Computed values

| Formula | Space group | System | Theory | Remark | Result |
|---|---|---|---|---|---|
| (101) face of alpha-cristobalite SiO<sub>2</sub> carrying 4.9 hydroxyls per square nanometre as single silanols | - | O atom (in Cl3HOTa; bonded to H and Ta; accepting an H bond from O) of the adsorbed product of the step O-TaCl4* + H2O → O-TaCl3(OH)* + HCl (earlier: TaCl5 binds at O-H and loses Cl as HCl), θ = 0.61 nm⁻² | r²SCAN ΔSCF on r²SCAN+rVV10 geometries | its lab check passed, but had no case like this; the product may have lower forms | core-level O 1s binding energy (from the vacuum level of the adsorbate-free surface, calibrated to one measured line) 538.27 eV; core-level O 1s binding-energy shift (relative to the substrate's own line) 0.30 eV; initial-state part of the O 1s shift (relative to the substrate's own line) 0.76 eV; final-state (screening) part of the O 1s shift (relative to the substrate's own line) -0.46 eV |
| acetic acid adsorbed on clean Al(111) | - | adsorbed without dissociation, 0.91/nm² | r²SCAN+rVV10 | - | shortest bond from adsorbate C to surface Al 2.10 Å; shortest bond from adsorbate O to surface Al 1.80 Å; largest change in C-O bond length on adsorption 0.236 Å; largest change in C-H bond length on adsorption 0.007 Å; largest change in C-C bond length on adsorption 0.007 Å |
| an O vacancy with added N near the interface of amorphous SiO2 on amorphous InGaZnO4 (model 2) | - | 1.8 Å into the amorphous SiO2 from interface 2 | HISS | one site in one model; not checked against measurements | binding energy (positive if bound) relative to a free N atom (charge +2 before and after) 0.94 eV; binding energy (positive if bound) relative to a free N atom (charge +1 before and after) 3.39 eV; binding energy (positive if bound) relative to a free N atom (charge 0 before and after) 4.40 eV; binding energy (positive if bound) relative to a free N atom (Fermi level at the VBM of amorphous InGaZnO4) 1.97 eV; binding energy (positive if bound) relative to a free N atom (Fermi level at mid-gap of amorphous InGaZnO4) 1.21 eV; binding energy (positive if bound) relative to a free N atom (Fermi level at the CBM of amorphous InGaZnO4) 5.14 eV |
| tetragonal (P42/nmc) HfO2 with Sc on 6.25% of the cation sites and Ta on 6.25% of the cation sites | - | stress-free, one quasi-random Hf28Sc2Ta2O64 cell | DFT (PBEsol) | not checked against measurements; the tetragonal cell is distorted, and is tetragonal only on average; the cell is held, and may deform if free; the atoms moved further after the cell was relaxed, which leaves some stress | mean optical permittivity 5.21 |
| amorphous InGaZnO4 of low density (5.24 g/cm³) | - | In atom (bonded to 5 O; 3.80 Å from the defect) at an O vacancy (charge 0; the missing O was bonded to 2 In, 1 Ga and 1 Zn; nearest metals Ga at 1.6 Å, Zn at 1.7 Å, In at 2.5 Å, In at 3.2 Å and Ga at 3.8 Å) | r2SCAN meta-GGA | such values missed their lab check, which had only other elements; a learned potential made the glass | quadrupole coupling C_Q of ¹¹⁵In 217 MHz; field-gradient asymmetry η 0.85 |
| cubic GaAs | F-43m | substitutional C on the As site at the Ga-core 30° Shockley partial, Burgers vector 1/6⟨112⟩, line along ⟨110⟩, glide plane (111), core structure: glide set, with its core atoms paired along the line, one defect per 16.0 Å of line | HSE06 on r²SCAN geometries | not checked against measurements | most stable charge state (at the core, Fermi level at mid-gap) 1 e; most stable charge state (in the bulk, Fermi level at mid-gap) -1 e |
| bare cubic TaN(100), distorted | - | etch step *NH + HCl(g) → Cl (on 1 Ta) + *NH-H (HCl splitting its H-Cl bond; once the site has reacted with 1 HCl), 1.54 nm² cell | r²SCAN+rVV10 | the ideal slab's distortion is peculiar to this cell | N-H distance at the transition state (a bond that the reaction forms) 1.52 Å; Cl-H distance at the transition state (a bond that the reaction breaks) 1.43 Å; lower bound on the transition state's imaginary frequency 448 cm-1 |
| β-Si3N4(0001) with 6.0 NH2 and 6.0 NH per nm² | - | reaction N-WF5* + NH3 → N-WF4(NH2)* + HF (co-reactant's ligand exchange; following N-H* + WF6 → N-WF5* + HF; the grafted W is bonded to one N of the surface; one surface proton has also moved), 1.50 nm² cell | transition-state theory on HSE06-D3(BJ)//r²SCAN+rVV10 | r2SCAN+rVV10 missed its lab check on barriers; the products lie above the transition state | log10 of the rate constant of crossing the barrier in s⁻¹ (from the adsorbed state, 300 °C) 3.6; log10 of the rate constant of crossing the barrier in s⁻¹ (from the adsorbed state, 400 °C) 4.6 |